Simulation summary

## Nb$_{5}$ZrN$_{6}$ (R32)
vdW-DF3-opt1 results
DOS near E$_{F}$ (about ±0.4 eV): 0.299 states/eV per atom

## Hf2V3Rh (R-3m)
DFT-PBEsol results
remark: doubtful: the average over energy may be far from the value at the Fermi level itself, and can even change the other way
DOS near E$_{F}$ (about ±0.4 eV): 0.906 states/eV per atom

## Mg$_{8}$SrBa$_{3}$ (P3m1), K substituting for Ba (KBa) (next to 3 Ba, 12 Mg and 1 Sr), 1 in 9
HSEsol results
DOS near E$_{F}$ (about ±0.4 eV): 0.659 states/eV per atom

## Pd3Ni7 (P-6m2), Fe substituting for Ni (site 2 of 4), 14.3% Fe
PBEsol+SOC results
DOS near E$_{F}$ (about ±0.4 eV): 1.484 states/eV per atom
net spin magnetisation per cell: 7.187 Bohr magnetons
maximum local spin moment: 2.589 Bohr magnetons
maximum absolute m$_{orb}$ over all atomic sites: 0.075 Bohr magnetons

## Zn$_{3}$Rh$_{4}$Sb (I4/mmm), neutral vacancy on the Zn sublattice (VZn) (next to 8 Rh, 1 Sb and 5 Zn), 32-atom cell
r²SCAN+SOC results
DOS near E$_{F}$ (about ±0.4 eV): 0.292 states/eV per atom

## In$_{3}$AgZr$_{5}$ (P6$_{3}$/mcm), neutral vacancy on the Zr sublattice (VZr) (14-fold site), 36-atom cell
DFT (r2SCAN) results
DOS near E$_{F}$ (about ±0.4 eV): 0.800 states/eV per atom

## Sn$_{2}$TaS$_{4}$Se$_{2}$ (P$\bar{3}$m1), Ga substituting for Sn (GaSn), 1 in 8
rVV10 results
DOS near E$_{F}$ (about ±0.4 eV): 0.371 states/eV per atom

## GaIr$_{3}$Y$_{2}$Si$_{4}$ (C222), Al substituting for Si (AlSi) (site 3 of 3), 1 in 12
DFT-PBEsol results
DOS near E$_{F}$ (about ±0.4 eV): 0.477 states/eV per atom

## Ni$_{5}$Pt$_{3}$Fe$_{4}$ (Pm), neutral vacancy on the Fe sublattice (VFe) (next to 2 Fe, 6 Ni and 4 Pt), 24-atom cell
DFT-PBEsol results
DOS near E$_{F}$ (about ±0.4 eV): 1.038 states/eV per atom
spin polarisation in the vicinity of the Fermi level: -42.92 %
net spin magnetisation per cell: 28.59 Bohr magnetons
maximum local spin moment: 2.920 Bohr magnetons

## Ti$_{2}$Hf$_{3}$Sb$_{3}$ (P6$_{3}$/mcm)
DFT-PBEsol results
DOS near E$_{F}$ (about ±0.4 eV): 0.842 states/eV per atom

## Al$_{5}$Rh$_{2}$ (P6$_{3}$/mmc)
HSE12s results
DOS near E$_{F}$ (about ±0.4 eV): 0.122 states/eV per atom

## tetrataenite (FeNi), vanadium substituting for Ni, 25% V
DFT (LDA) results
remark: doubtful
DOS near E$_{F}$ (about ±0.4 eV): 1.219 states/eV per atom
spin polarisation in the vicinity of the Fermi level: -5.72 %
net spin magnetisation per cell: 7.743 Bohr magnetons
maximum local spin moment: 1.779 Bohr magnetons

## Zr5Te4 (I4/m), Au substituting for Zr (12-fold site), 1 in 15
DFT (r2SCAN) results
DOS near E$_{F}$ (about ±0.4 eV): 0.546 states/eV per atom

## NbTi$_{5}$C$_{3}$N$_{3}$ (P3m1)
mBEEF results
DOS near E$_{F}$ (about ±0.4 eV): 0.332 states/eV per atom

## GaCu$_{2}$Hf$_{2}$ (P4/mbm), neutral vacancy on the Cu sublattice (VCu), 30-atom cell
DFT (r2SCAN) results
DOS near E$_{F}$ (about ±0.4 eV): 0.584 states/eV per atom

## Al$_{6}$Fe (Cmcm), Hf substituting for Al (HfAl) (site 2 of 3), 1 in 24
hybrid DFT (HSE06) results
DOS near E$_{F}$ (about ±0.4 eV): 0.270 states/eV per atom